First-principles data

Li-Sc-Mg-Sn compound LiScMg2Sn2 [#115] by r2SCAN -> high-frequency dielectric constant 14.21, lowest zone-center optical phonon frequency 84 cm⁻¹, maximum phonon frequency ω_max at Γ (with NAC) 308 cm⁻¹
vacancy-ordered double perovskite Rb2HfCl6 [Fm-3m], carriers: electrons by a calculation of masses (PBEsol's bands fitted to HSE06's, with spin-orbit coupling) -> me* (HSE06, lightest direction) 2.09 m0, me* (HSE06, heaviest direction) 2.09 m0, m*_DOS,e (HSE06) 3.39 m0, assured m*_DOS,e (HSE06) 3.39 m0, electron complexity factor (HSE06) 2.1, assured electron Fermi-surface complexity factor Nv*K* at the HSE06 level 2.1